| formula | case | method | remark | ZPE-uncorrected reaction energy (electronic energies only) [eV] | free energy change of the reaction at 200 °C, 1 bar of each gas [eV] | free energy change of the reaction at 300 °C, 1 bar of each gas [eV] | free energy change of the reaction at 400 °C, 1 bar of each gas [eV] |
|---|---|---|---|---|---|---|---|
| reaction Ir(C2H4)2Cp(g) + 6 chd(g) → Ir(s) + 7 C6H6(g) + 7/2 H2(g) + 3 CH4(g) | chd: 1,3-cyclohexadiene | optB88-vdW//rev-vdW-DF2 | this method missed its lab check, putting depositions too far uphill | -5.82 | -10.31 | -11.06 | -11.83 |